Within optB86b-vdW, a bilayer of α-In2Se3 (fourfold side down) on α-In2Se3 (fourfold side up) sliding from AcBbA BcCaB to AcBbA CaAbC stacking (at -4% biaxial strain, sites lettered from the bottom, anions in capitals) (remark: not checked against measurements; a layer's own planes slip at some shifts, so it may keep its form only by symmetry; sensitive to the choice of valence shells) is found to have an interlayer E_bind of 19.25 meV/Å^2 and a theoretical shear strength for interlayer slip of 267 MPa.